First-principles data

Compound & Case & Theory & Remark & Result \\
\hline
a-In–Ga–Zn–O with cation ratio In:Ga:Zn = 4:2:3 & In atom (bonded to 5 O; 3.68 Å from the defect) at interstitial H (charge -1; as a hydroxyl; nearest metals Zn at 2.3 Å, Zn at 2.5 Å, Zn at 2.7 Å, In at 2.7 Å and In at 2.8 Å) & HSE06 on r2SCAN geometries & such values missed their lab check, which had only other elements; a learned potential made the glass; it may ionize in a larger cell; metals trap two of the electrons, and in HSE06 such forms are almost never as stable as charge +1 & ¹¹⁵In quadrupolar coupling constant C_Q 122 MHz \\
a-In–Ga–Zn–O with cation ratio In:Ga:Zn = 4:1:1 & In atom (bonded to 5 O; to 6 O without the defect; 2.89 Å from the defect) at interstitial H (charge -1; as H on metal; nearest metals In at 1.8 Å, In at 2.5 Å, In at 2.9 Å, Zn at 3.3 Å and Zn at 3.5 Å) & r²SCAN & such values missed their lab check, which had only other elements; a learned potential made the glass; usually not the lowest form at this charge; includes a lasting rearrangement of the glass & ¹¹⁵In quadrupolar coupling constant C_Q 365 MHz; electric field gradient asymmetry parameter 0.31 \\
a-InGaZnO₄ & In atom (bonded to 5 O; to 6 O without the defect; 2.35 Å from the defect) at an O vacancy holding one H (charge +1; as H on metal; the missing O was bonded to 1 In, 2 Ga and 1 Zn; nearest metals Ga at 1.9 Å, Zn at 2.1 Å, In at 2.3 Å, Ga at 2.5 Å and Ga at 2.9 Å) & HSE06 on r2SCAN geometries & such values missed their lab check, which had only other elements; a learned potential made the glass & ¹¹⁵In quadrupolar coupling constant C_Q 345 MHz \\
amorphous In-Ga-Zn oxide (In:Ga:Zn = 5:1:6) & In atom (bonded to 6 O; 2.85 Å from the defect) at interstitial H (charge -1; as a hydroxyl; nearest metals In at 2.6 Å, Zn at 2.6 Å, In at 2.7 Å, Zn at 2.7 Å and In at 2.8 Å) & LAK on r2SCAN geometries & such values missed their lab check, which had only other elements; a learned potential made the glass; the structure isn't a minimum in HSE06; it may ionize in a larger cell; metals trap two of the electrons, and in HSE06 such forms are almost never as stable as charge +1 & ¹¹⁵In quadrupolar coupling constant C_Q -188 MHz \\
amorphous InGaO_x (In/Ga = 1/2) & In atom (with a share of the trapped electrons; neighbours O at 2.12, 2.17, 2.26 and 2.37 Å; nearest metal In at 2.77 Å; 2.68 Å from the defect) at interstitial H (charge -1; as a hydroxyl; nearest metals Ga at 2.3 Å, Ga at 2.5 Å, In at 2.7 Å, Ga at 2.9 Å and In at 3.1 Å) & LAK on r2SCAN geometries & such values missed their lab check, which had only other elements; a learned potential made the glass; metals trap two of the electrons, and in HSE06 such forms are almost never as stable as charge +1 & ¹¹⁵In quadrupolar coupling constant C_Q 267 MHz; electric field gradient asymmetry parameter 0.57 \\
a-In–Ga–Zn–O with cation ratio In:Ga:Zn = 2:1:1 & In atom (bonded to 6 O at 2.16 to 2.26 Å), defect-free quenched configuration #2 & r2SCAN with semicore states & such values missed their lab check, which had only other elements; a learned potential made the glass & ¹¹⁵In quadrupolar coupling constant C_Q 80 MHz \\
a-In–Ga–Zn–O with cation ratio In:Ga:Zn = 10:1:1 & In atom (bonded to 5 O; 3.79 Å from the defect) at an O vacancy (charge +2; the missing O was bonded to 4 In; nearest metals In at 2.1 Å, In at 2.3 Å, In at 2.7 Å, In at 2.9 Å and In at 3.2 Å) & HSE06 on r2SCAN geometries & such values missed their lab check, which had only other elements; a learned potential made the glass & ¹¹⁵In quadrupolar coupling constant C_Q 330 MHz \\
amorphous In-Ga-Zn oxide (In:Ga:Zn = 3:1:1) & In atom (bonded to 5 O; to 6 O without the defect; 2.23 Å from the defect) at an O vacancy (charge 0; the missing O was bonded to 3 In; nearest metals In at 1.7 Å, In at 1.8 Å, In at 2.2 Å, In at 3.2 Å and Ga at 3.6 Å) & HSE06 on r2SCAN geometries & such values missed their lab check, which had only other elements; a learned potential made the glass & ¹¹⁵In quadrupolar coupling constant C_Q -343 MHz \\